Computed values

Sr2La2CoW2O12 [R-3m, No. 166] / PBEsol+DMFT / calculated energy gap 2.1 eV